Calculated properties

[HSE06 hybrid DFT] monoclinic C14H24N2NiO15P4 [C2/c], +2% (001) biaxial strain, out-of-plane dimension fixed: magnetic moment per atom = 0.03 Bohr magnetons per atom